Calculated properties

orthorhombic Be2SnZn2Te5 (Imm2) / optB88-vdW / calculated smallest direct gap: 1.088 eV
cubic LiNbRhTl (F-43m) / LDA / volume: 15.4 Å³ per atom
CoPt3Si8 (Cmmm) / r²SCAN / calculated band gap: 0.00 eV
tetragonal titanium disulphide (P42/mnm), at 2 GPa / PBEsol (remark: without LO-TO splitting) / highest zone-center phonon: 415 cm⁻¹
trigonal ZrSnSSe3 (P3m1) / HSE06+D3 / lowest optical phonon at the zone centre (negative if imaginary): 16.69 cm⁻¹
trigonal YHfZr (P3m1) / r²SCAN / density of states within about 0.2 eV of the Fermi level: 1.498 states/eV per atom / mean Fermi velocity: 2.797 10⁵ m/s / Drude plasma energy (mean over directions): 3.960 eV / Drude plasma energy (in the basal plane): 3.989 eV / Drude plasma energy (along c): 3.900 eV / resistivity times mean free path, ρλ (mean over directions): 10.80 10⁻¹⁶ Ω m²
rhombohedral Y6BiO12 (R-3) / r²SCAN / lattice constant a: 9.911 Å / lattice constant c: 9.341 Å / density: 5.858 g/cm³ / mean distance to the nearest neighbour: 2.176 Å / shortest distance from O to its first shell of neighbours: 2.105 Å / longest distance from O to its first shell of neighbours: 2.345 Å
tetragonal Mn2Bi (P4/nmm) / PBEsol (remark: not the ground state; without LO-TO splitting) / highest zone-center phonon: 229 cm⁻¹
Heusler NbCo2Al, +4.5% shear strain between [001] and [110] / HSE06 (remark: without LO-TO splitting) / highest zone-center phonon: 339 cm⁻¹
tetragonal GeSiC2 (P-4m2), +3% biaxial strain in the (001) plane / TASK / calculated band gap: 2.35 eV
monoclinic Hg5Se3Te2 (C2/m) / WC / density of states within about 0.2 eV of the Fermi level: 0.438 states/eV per atom
cubic AgPtSb (F-43m) / rSCAN / formation energy: -0.18 eV per atom